{"formula": "gamma-MnO(OH)", "sg": "P21/c", "xc": "r2SCAN+U", "volumetric mass density [g cm⁻³]": 4.36, "energy relative to competing phases [meV per atom]": 22, "expt.": "density = 4.33 g/cm³ (manganite, given as specific gravity)"}
{"formula": "K2PdO2", "sg": "Immm", "xc": "r²SCAN", "volumetric mass density [g cm⁻³]": 4.47, "energy relative to competing phases [meV per atom]": -74, "cohesive energy (E_coh) [eV per atom]": 3.48, "expt.": "density = 4.44 g/cm³ (X-ray density, X-ray diffraction)"}
{"formula": "monoclinic CoNiLiF5", "sg": "C2/c", "xc": "r2SCAN+U", "volumetric mass density [g cm⁻³]": 3.58, "energy relative to competing phases [meV per atom]": 87}
{"formula": "monoclinic WCa3O6", "sg": "P21/c", "xc": "r2SCAN+U", "volumetric mass density [g cm⁻³]": 5.17, "energy relative to competing phases [meV per atom]": 8}
{"formula": "MnNbO4", "sg": "I-4m2", "xc": "r²SCAN", "volumetric mass density [g cm⁻³]": 4.79, "energy relative to competing phases [meV per atom]": 77, "cohesive energy (E_coh) [eV per atom]": 6.00, "density of states at the Fermi level [per eV per atom]": 0.16, "expt.": "MnNbO4 (rutile, P42/mnm): density = 5.02 g/cm³ (293 K, pycnometry)"}
{"formula": "Ba2TaMoO6", "sg": "P4/mmm", "xc": "r²SCAN", "volumetric mass density [g cm⁻³]": 7.86, "energy relative to competing phases [meV per atom]": 24, "cohesive energy (E_coh) [eV per atom]": 6.43, "density of states at the Fermi level [per eV per atom]": 0.11}
{"formula": "orthorhombic VBr2", "sg": "Pnnm", "xc": "r2SCAN+U", "volumetric mass density [g cm⁻³]": 4.57, "expt.": "VBr2 (P-3m1): density = 4.58 g/cm³ (298 K)"}
{"formula": "orthorhombic AlNi4Y", "sg": "Cmmm", "xc": "r²SCAN", "volumetric mass density [g cm⁻³]": 7.02, "energy relative to competing phases [meV per atom]": -29, "cohesive energy (E_coh) [eV per atom]": 4.88, "density of states at the Fermi level [per eV per atom]": 0.48}